* Zr₄Al(001) slab (I4/m, tetragonal), 8.5 Å thick film: r²SCAN mean density of states in a window of roughly ±0.2 eV centred on EF 1.158 states/eV per atom
* Y5TiN6 (C2/m), (010) surface, 10.1 Å film: r²SCAN mean density of states in a window of roughly ±0.2 eV centred on EF 0.263 states/eV per atom
* In₂AlTe₄(101) slab (I4̄2m, tetragonal), 11.3 Å thick film: TM mean density of states in a window of roughly ±0.2 eV centred on EF 0.354 states/eV per atom
* FePd₆Zn₅(100) slab (C2/m, monoclinic), 6.5 Å thick film: PBEsol+SOC mean density of states in a window of roughly ±0.2 eV centred on EF 0.516 states/eV per atom, maximum spin magnetic moment on a single atom 3.114 μ_B, maximum absolute local orbital moment 0.028 μ_B